Calculated properties

Sr3GeS4 (#160); hybrid DFT (HSE06); theoretical band gap: 1.9 eV
Cs2LiPS4 (#36); DFT (r2SCAN); density ρ: 3.06 g/cc; E_hull (compound itself excluded from the hull): 30 meV per atom; E_coh: 3.45 eV/atom